[LAK ΔSCF on r2SCAN geometries] low-density amorphous InGaZnO₄ (4.75 g/cm³), In atom (with a share of the trapped electrons; neighbours O at 2.02, 2.20 and 2.24 Å; nearest metal In at 2.77 Å; 2.14 Å from the defect) at an O vacancy holding one H (charge -1; as H on metal; the missing O was bonded to 2 In and 1 Zn; nearest metals In at 2.1 Å, In at 2.1 Å, Zn at 2.2 Å, Zn at 2.7 Å and Zn at 3.6 Å) (remark: not checked against measurements; a learned potential made the glass; metals trap two of the electrons, and in HSE06 such forms are almost never as stable as charge +1; without the cell's charged background, about 0.2 eV higher per unit of positive charge): E_B(In 3d) − ⟨E_B(In 3d, defect-free film)⟩ = 0.01 eV
[LAK ΔSCF on r2SCAN geometries] amorphous In-Ga-Zn oxide (In:Ga:Zn = 10:1:1), In atom (with a share of the trapped electrons; neighbours O at 2.18, 2.22, 2.24, 2.30 and 2.63 Å; nearest metal In at 3.15 Å; 1.86 Å from the defect) at an O vacancy (charge 0; the missing O was bonded to 2 In and 1 Zn; nearest metals In at 1.7 Å, In at 1.9 Å, Zn at 2.1 Å, In at 3.4 Å and In at 3.5 Å) (remark: not checked against measurements; a learned potential made the glass; it may ionize in a larger cell): E_B(In 3d) − ⟨E_B(In 3d, defect-free film)⟩ = -0.20 eV
[HSE06 ΔSCF on r2SCAN geometries] a-InGaZnO (In:Ga:Zn = 3:2:1), In atom (with a share of the trapped electrons; neighbours O at 2.10, 2.25, 2.27 and 2.29 Å; nearest metal Ga at 2.88 Å; 1.88 Å from the defect) at an O vacancy (charge 0; the missing O was bonded to 2 In and 2 Ga; nearest metals In at 1.9 Å, Ga at 2.2 Å, In at 2.3 Å, Ga at 2.4 Å and In at 2.9 Å) (remark: not checked against measurements; a learned potential made the glass): E_B(In 3d) − ⟨E_B(In 3d, defect-free film)⟩ = -0.81 eV
[r2SCAN ΔSCF] a-InGaZnO (In:Ga:Zn = 3:1:1), In atom (neighbours O at 2.10, 2.12, 2.13, 2.20 and 2.23 Å; nearest metal Zn at 2.87 Å; 2.47 Å from the defect) at interstitial H (charge +1; as a hydroxyl; nearest metals In at 2.5 Å, Zn at 2.6 Å, In at 2.8 Å, In at 2.8 Å and Zn at 2.8 Å) (remark: not checked against measurements; a learned potential made the glass; includes a lasting rearrangement of the glass; without the cell's charged background, about 0.2 eV higher per unit of positive charge): E_B(In 3d) − ⟨E_B(In 3d, defect-free film)⟩ = 0.28 eV
[HSE06 ΔSCF on r2SCAN geometries] a-InGaZnO (In:Ga:Zn = 1:1:2), In atom (with a share of the trapped electrons; neighbours O at 2.18, 2.19, 2.31 and 2.32 Å; nearest metal In at 2.89 Å; 3.76 Å from the defect) at interstitial H (charge -1; as a hydroxyl; nearest metals Ga at 2.3 Å, Zn at 2.4 Å, Zn at 2.5 Å, Zn at 2.5 Å and In at 3.1 Å) (remark: not checked against measurements; a learned potential made the glass; it may ionize in a larger cell; metals trap two of the electrons, and in HSE06 such forms are almost never as stable as charge +1; without the cell's charged background, about 0.2 eV higher per unit of positive charge): E_B(In 3d) − ⟨E_B(In 3d, defect-free film)⟩ = -0.74 eV
[HSE06 ΔSCF on r2SCAN geometries] zincblende indium monophosphide, P vacancy next to a H interstitial, charge 0, atom: In with 3 P at 2.59 to 2.72 Å and 1 In at 3.07 Å, 2.2 Å from the defect (remark: such values missed their lab check, which had only other elements; one k-point can split like atoms by about 0.3 eV): In 3d XPS chemical shift relative to the defect-free host = -0.15 eV
[HSE06 ΔSCF on r2SCAN geometries] a-InGaZnO (In:Ga:Zn = 4:2:3), metal with a share of the trapped electrons at an O vacancy (charge 0) (remark: not checked against measurements; a learned potential made the glass; some sites may ionize in a larger cell; some sites include a lasting rearrangement of the glass): ΔE_B(In 3d) relative to the In average in the defect-free film (mean of 21 sites where the atom is In) = -0.38 eV, minimum In 3d core-level binding-energy shift over 21 In sites (relative to the In mean in the defect-free film) = -1.06 eV, maximum ΔE_B(In 3d) over 21 In-occupied sites, referenced to the mean for In in the defect-free film = 0.08 eV, intersite spread in the chemical shift of the In 3d photoelectron binding energy (1σ, restricted to the 21 sites where that atom is In) = 0.29 eV, mean shift in In 3d core-electron binding energy (ΔCEBE) across the 3 sites whose first coordination shell is 3 O, measured from the In average in the defect-free film = -0.19 eV, mean shift in In 3d core-electron binding energy (ΔCEBE) across the 11 sites whose first coordination shell is 4 O, measured from the In average in the defect-free film = -0.39 eV
[r2SCAN ΔSCF] a-InGaZnO (In:Ga:Zn = 5:1:3), nearest metal to an H on metal at an O vacancy holding two H (charge 0) (remark: not checked against measurements; a learned potential made the glass; some sites include a lasting rearrangement of the glass): ΔE_B(In 3d) relative to the In average in the defect-free film (mean of 6 sites where the atom is In) = 0.12 eV, minimum In 3d core-level binding-energy shift over 6 In sites (relative to the In mean in the defect-free film) = -0.57 eV, maximum ΔE_B(In 3d) over 6 In-occupied sites, referenced to the mean for In in the defect-free film = 0.59 eV, intersite spread in the chemical shift of the In 3d photoelectron binding energy (1σ, restricted to the 6 sites where that atom is In) = 0.39 eV
[HSE06 ΔSCF on r2SCAN geometries] amorphous In-Ga-Zn oxide (In:Ga:Zn = 1:3:6), random atom, defect-free (remark: not checked against measurements; a learned potential made the glass): In 3d chemical shift with respect to the average In 3d binding energy in the defect-free film, highest of 8 sites = 0.42 eV, dispersion (1 s.d.) of indium 3d core-level shifts among 8 sites = 0.22 eV, mean shift in In 3d core-electron binding energy (ΔCEBE) across the 3 sites whose first coordination shell is 5 O, measured from the In average in the defect-free film = 0.13 eV, mean shift in In 3d core-electron binding energy (ΔCEBE) across the 5 sites whose first coordination shell is 6 O, measured from the In average in the defect-free film = 0.07 eV, avg. ΔBE(O 1s) (32 sites, vs. mean O BE of the defect-free film) = -0.01 eV, shift in O 1s core-electron binding energy (ΔCEBE) from the O average of the film without defects, minimum of 32 sites = -0.98 eV
[HSE06 ΔSCF on r2SCAN geometries] amorphous In-Zn-O with In:Zn = 1:1, In atom (neighbours O at 2.15, 2.17, 2.19 and 2.24 Å; H at 1.80 Å; nearest metal Zn at 2.96 Å; 1.8 Å from the defect) at interstitial H (charge -1; as H on metal; nearest metals In at 1.8 Å, Zn at 2.3 Å, Zn at 2.7 Å, Zn at 2.9 Å and Zn at 3.0 Å) (remark: not checked against measurements; a learned potential made the glass; usually not the lowest form at this charge; includes a lasting rearrangement of the glass; without the cell's charged background, about 0.2 eV higher per unit of positive charge): E_B(In 3d) − ⟨E_B(In 3d, defect-free film)⟩ = -0.35 eV
[HSE06 ΔSCF on r2SCAN geometries] amorphous In-Ga-O with In:Ga = 1:1, In atom (neighbours O at 2.09, 2.14, 2.14, 2.18 and 2.24 Å; nearest metal In at 3.05 Å; 2.13 Å from the defect) at an O vacancy (charge +2; the missing O was bonded to 2 In and 1 Ga; nearest metals In at 2.1 Å, Ga at 2.5 Å, In at 2.6 Å, In at 3.2 Å and In at 3.3 Å) (remark: not checked against measurements; a learned potential made the glass; includes a lasting rearrangement of the glass; without the cell's charged background, about 0.2 eV higher per unit of positive charge): E_B(In 3d) − ⟨E_B(In 3d, defect-free film)⟩ = 0.50 eV
[HSE06 ΔSCF on r2SCAN geometries] a-InGaZnO (In:Ga:Zn = 3:1:2), In atom (with a share of the trapped electrons; neighbours O at 2.16, 2.17 and 2.18 Å; nearest metal Zn at 3.11 Å; 2.23 Å from the defect) at an O vacancy holding one H (charge -1; as H on metal; the missing O was bonded to 2 In and 1 Ga; nearest metals Ga at 1.8 Å, In at 2.2 Å, In at 2.4 Å, Ga at 3.4 Å and Zn at 3.5 Å) (remark: not checked against measurements; a learned potential made the glass; it may ionize in a larger cell; metals trap two of the electrons, and in HSE06 such forms are almost never as stable as charge +1; without the cell's charged background, about 0.2 eV higher per unit of positive charge): E_B(In 3d) − ⟨E_B(In 3d, defect-free film)⟩ = -1.41 eV
[PBEsol ΔSCF on HSE06 geometries] amorphous HfO₂ on an amorphous InGa₃Zn₂O₈ substrate, In atom (bonded to 6 O at 2.03 to 2.48 Å; 3.9 Å from the defect's centre; 3.6 Å into the amorphous InGa3Zn2O8 from the interface) at C on O's site with added H (charge +3; 0.7 Å into the amorphous InGa3Zn2O8 from the interface) in a stack (remark: atoms' shifts narrowly missed their lab check; one small model of the interface; includes a wider rearrangement of the stack; atoms move off their sites; a lower structure may be missing): In 3d chemical shift from the average binding energy in the bulk-like region of the amorphous InGa₃Zn₂O₈ in the absence of the defect = 0.39 eV, initial-state component of the In 3d binding-energy shift, referenced to the average peak position inside the pristine a-InGa₃Zn₂O₈ = 0.41 eV, final-state term in ΔE_B(In 3d), taking the interior mean of the defect-free amorphous InGa₃Zn₂O₈ as zero = -0.02 eV
[PBEsol ΔSCF on r2SCAN geometries] bixbyite In2O3 (Ia-3), Pd on In's site, charge +1, on the In site with 6 O at 2.18 Å, atom: In with 6 O at 2.11 to 2.22 Å, 3.8 Å from the defect (remark: such values missed their lab check, which had only other elements): In 3d binding energy shift with respect to the corresponding site in the pristine bulk = 0.33 eV, In 3d binding energy minus its site-averaged value in the defect-free lattice = 0.34 eV
[LAK ΔSCF on r2SCAN geometries] a-InGaZnO (In:Ga:Zn = 2:1:1), In atom (with a share of the trapped electrons; neighbours O at 2.07, 2.11 and 2.20 Å; nearest metal Zn at 2.63 Å; 4.41 Å from the defect) at interstitial H (charge -1; as a hydroxyl; nearest metals In at 2.5 Å, Zn at 2.6 Å, Ga at 2.6 Å, In at 2.6 Å and In at 3.0 Å) (remark: not checked against measurements; a learned potential made the glass; it may ionize in a larger cell; metals trap two of the electrons, and in HSE06 such forms are almost never as stable as charge +1; includes a lasting rearrangement of the glass; without the cell's charged background, about 0.2 eV higher per unit of positive charge): E_B(In 3d) − ⟨E_B(In 3d, defect-free film)⟩ = -0.95 eV
[HSE06 ΔSCF] amorphous SiO₂ on an amorphous InGaZnO₄ substrate, In atom (bonded to 5 O at 1.98 to 2.24 Å; 0.2 Å into the amorphous SiO2 from the interface) in a stack (remark: atoms' shifts narrowly missed their lab check; one small model of the interface; includes this model's interface dipole): In 3d XPS peak shift towards higher binding energy from the average position inside the amorphous InGaZnO₄ = 0.32 eV
[HSE06 ΔSCF on r2SCAN geometries] amorphous In-Ga oxide (In:Ga = 2:1), In atom (with a share of the trapped electrons; neighbours O at 2.12, 2.14, 2.19, 2.36 and 2.64 Å; nearest metal In at 2.84 Å; 1.74 Å from the defect) at an O vacancy (charge 0; the missing O was bonded to 2 In and 1 Ga; nearest metals In at 1.7 Å, In at 1.7 Å, Ga at 2.6 Å, Ga at 3.1 Å and Ga at 3.3 Å) (remark: not checked against measurements; a learned potential made the glass; it may ionize in a larger cell): E_B(In 3d) − ⟨E_B(In 3d, defect-free film)⟩ = -0.77 eV
[LAK ΔSCF on r2SCAN geometries] amorphous In-Ga-Zn oxide (In:Ga:Zn = 2:2:1), In atom (with a share of the trapped electrons; neighbours O at 2.18, 2.19, 2.22, 2.25 and 2.32 Å; nearest metal In at 2.86 Å; 4.14 Å from the defect) at interstitial H (charge -1; as a hydroxyl; nearest metals Ga at 2.3 Å, In at 2.4 Å, In at 2.4 Å, Zn at 2.5 Å and Ga at 2.5 Å) (remark: not checked against measurements; a learned potential made the glass; it may ionize in a larger cell; metals trap two of the electrons, and in HSE06 such forms are almost never as stable as charge +1; without the cell's charged background, about 0.2 eV higher per unit of positive charge): E_B(In 3d) − ⟨E_B(In 3d, defect-free film)⟩ = -0.77 eV
[r2SCAN ΔSCF] a-InGaZnO (In:Ga:Zn = 1:2:1), In atom (with a share of the trapped electrons; neighbours O at 2.14, 2.15, 2.21 and 2.41 Å; nearest metal Ga at 2.67 Å; 1.85 Å from the defect) at an O vacancy holding one H (charge -1; as H on metal; the missing O was bonded to 2 In and 1 Ga; nearest metals Ga at 1.6 Å, In at 1.9 Å, In at 2.3 Å, In at 3.2 Å and Zn at 3.3 Å) (remark: not checked against measurements; a learned potential made the glass; metals trap two of the electrons, and in HSE06 such forms are almost never as stable as charge +1; without the cell's charged background, about 0.2 eV higher per unit of positive charge): E_B(In 3d) − ⟨E_B(In 3d, defect-free film)⟩ = -0.26 eV
[LAK ΔSCF on r2SCAN geometries] amorphous In-Ga oxide (In:Ga = 3:1), In atom (with a share of the trapped electrons; neighbours O at 2.12, 2.14, 2.16 and 2.27 Å; nearest metal In at 2.86 Å; 4.28 Å from the defect) at interstitial H (charge -1; as a hydroxyl; nearest metals Ga at 2.4 Å, Ga at 2.5 Å, In at 2.7 Å, Ga at 2.8 Å and In at 3.0 Å) (remark: not checked against measurements; a learned potential made the glass; it may ionize in a larger cell; metals trap two of the electrons, and in HSE06 such forms are almost never as stable as charge +1; includes a lasting rearrangement of the glass; without the cell's charged background, about 0.2 eV higher per unit of positive charge): E_B(In 3d) − ⟨E_B(In 3d, defect-free film)⟩ = -0.22 eV
[HSE06 ΔSCF on r2SCAN geometries] a-InGaZnO (In:Ga:Zn = 5:1:6), In atom (with a share of the trapped electrons; neighbours O at 2.08, 2.12 and 2.17 Å; nearest metal Zn at 2.58 Å; 1.5 Å from the defect) at an O vacancy (charge 0; the missing O was bonded to 1 In and 3 Zn; nearest metals In at 1.5 Å, Zn at 1.8 Å, Zn at 1.9 Å, Zn at 2.6 Å and Zn at 3.0 Å) (remark: not checked against measurements; a learned potential made the glass): E_B(In 3d) − ⟨E_B(In 3d, defect-free film)⟩ = -0.29 eV
[r2SCAN ΔSCF] a-InGaZnO (In:Ga:Zn = 1:4:1), In atom (with a share of the trapped electrons; neighbours O at 2.10, 2.14, 2.21 and 2.57 Å; nearest metal Ga at 2.67 Å; 1.56 Å from the defect) at an O vacancy holding one H (charge -1; as H on metal; the missing O was bonded to 1 In and 2 Ga; nearest metals Ga at 1.5 Å, In at 1.6 Å, Ga at 2.3 Å, Ga at 3.3 Å and Zn at 3.6 Å) (remark: not checked against measurements; a learned potential made the glass; metals trap two of the electrons, and in HSE06 such forms are almost never as stable as charge +1; without the cell's charged background, about 0.2 eV higher per unit of positive charge): E_B(In 3d) − ⟨E_B(In 3d, defect-free film)⟩ = -0.35 eV
[r2SCAN ΔSCF] a-InGaZnO (In:Ga:Zn = 1:1:4), In atom (with a share of the trapped electrons; neighbours O at 2.07, 2.15 and 2.42 Å; nearest metal Zn at 2.80 Å; 2.72 Å from the defect) at interstitial H (charge -1; as a hydroxyl; nearest metals Zn at 2.5 Å, Zn at 2.6 Å, In at 2.7 Å, In at 2.8 Å and Zn at 2.9 Å) (remark: not checked against measurements; a learned potential made the glass; it may ionize in a larger cell; metals trap two of the electrons, and in HSE06 such forms are almost never as stable as charge +1; without the cell's charged background, about 0.2 eV higher per unit of positive charge): E_B(In 3d) − ⟨E_B(In 3d, defect-free film)⟩ = -0.50 eV
[HSE06 ΔSCF on r2SCAN geometries] amorphous In-Zn-O with In:Zn = 1:2, In atom (with a share of the trapped electrons; neighbours O at 2.08, 2.09 and 2.14 Å; nearest metal Zn at 2.77 Å; 1.24 Å from the defect) at an O vacancy (charge 0; the missing O was bonded to 3 In and 1 Zn; nearest metals In at 1.2 Å, Zn at 2.1 Å, In at 2.3 Å, In at 3.1 Å and In at 3.2 Å) (remark: not checked against measurements; a learned potential made the glass; the structure isn't a minimum in HSE06): E_B(In 3d) − ⟨E_B(In 3d, defect-free film)⟩ = -0.58 eV